First-principles data

[PBEsol] RuCoNi2Si8 in P4mm, -4.5% biaxial strain in the (100) plane, other dimensions held: mean nearest-neighbour distance = 2.243 Å, d_min(Co–first shell) = 2.194 Å, distance from Co to its farthest first-shell neighbor = 2.276 Å
[PBEsol] Hg3STe2 in #156, +1.5% uniaxial strain along [0001], other dimensions held: mean nearest-neighbour distance = 2.696 Å, d_min(S–first shell) = 2.549 Å, distance from S to its farthest first-shell neighbor = 2.672 Å